First-principles data

At the RPBE//rev-vdW-DF2 level, an adlayer of Cp on Ir(100) (1.19 nm² cell) (remark: not checked against measurements; a forced packing, past saturation) shows an E_form per adsorbate (mean, 4.2 nm⁻², reference states CH4(g), H2(g)) of 6.31 eV. At the optB88-vdW//rev-vdW-DF2 level, an adlayer of atomic N on Al/Cu-terminated θ-CuAl2(101) (1.41 nm² cell) (remark: not checked against measurements; the surface itself rearranges; at best metastable in rev-vdW-DF2; lies above a mixture of thinner and denser layers in rev-vdW-DF2) shows a mean reaction energy per adsorbate for forming the adlayer from N2(g), at 2.1 nm⁻² of -1.27 eV. At the RPBE//rev-vdW-DF2 level, an adlayer of CH3O on Al/Cu-terminated η2-CuAl(001) (axes b < c < a) (1.23 nm² cell) (remark: not checked against measurements; the surface itself rearranges; may be far too high, as forms that rebuild the surface were set aside) shows an integral formation energy per adsorbate at 8.9 nm⁻² coverage, vs. CH4(g), H2O(g) and H2(g) of 0.75 eV and an integral formation energy per adsorbate at 9.7 nm⁻² coverage, vs. CH4(g), H2O(g) and H2(g) of 0.95 eV. According to r2SCAN+rVV10//rev-vdW-DF2, an adlayer of acac on Al-terminated Ni2Al3(10-11) (1.21 nm² cell, acac: acetylacetonate) (remark: not checked against measurements) has an integral formation energy per adsorbate at 0.8 nm⁻² coverage, vs. CH4(g), H2O(g) and H2(g) of 2.57 eV, an integral formation energy per adsorbate at 1.7 nm⁻² coverage, vs. CH4(g), H2O(g) and H2(g) of 2.57 eV, an integral formation energy per adsorbate at 2.5 nm⁻² coverage, vs. CH4(g), H2O(g) and H2(g) of 2.67 eV and an integral formation energy per adsorbate at 3.3 nm⁻² coverage, vs. CH4(g), H2O(g) and H2(g) of 3.09 eV.